DFT results

According to DFT-r2SCAN, P substituting for C (next to 6 Mo) in NbMo3C2N2 (space group P3m1) (1 in 8) has a lattice constant a of 2.930 Å, a lattice constant c of 11.54 Å, a mean distance from the doped site to its 6 nearest neighbours of 2.337 Å and a change in volume per atom of 2.797 %.